Simulation summary

Pca2_1 HfO2:(Al,Gd) with 6.25% Al and 6.25% Gd on the cation sublattice and 3.12% charge-compensating V_O on the O sublattice, stress-free, one quasi-random Hf28Al2Gd2O62 cell, uniform polarization reversal with oxygen crossing the cation planes, through Pbcm by r²SCAN+rVV10 (remark: the polar phase is strongly distorted) => mean travel of the anions relative to the cations 0.909 Å, effective charge of an anion over its travel -2.01 e
strontium-doped Hf0.5Zr0.5O2 in the polar Pca2_1 phase, Sr on 3.12% of cation sites with compensating V_O on 1.56% of O sites, (001) film at 0% biaxial strain, one quasi-random Zr16Hf15SrO63 cell, uniform polarization reversal through the tetragonal structure by r²SCAN+rVV10 => mean travel of the anions relative to the cations 0.528 Å, effective charge of an anion over its travel -1.97 e
Y,H-codoped polar orthorhombic ZrO2 (Pca2₁) with Y on 3.12% of cation sites and H on 1.56% of anion sites, stress-free, one quasi-random Zr31YO63H cell, uniform polarization reversal with the polar and spacer layers swapping roles by r²SCAN+rVV10 => mean travel of the anions relative to the cations 0.566 Å, effective charge of an anion over its travel -1.95 e
lutetium-doped ZrO2 in the polar Pca2_1 phase, Lu on 6.25% of cation sites with compensating V_O on 1.56% of O sites, (001) film at -2% biaxial strain, one quasi-random Zr30Lu2O63 cell, uniform polarization reversal through the tetragonal structure by r²SCAN+rVV10 => mean travel of the anions relative to the cations 0.564 Å, effective charge of an anion over its travel -2.05 e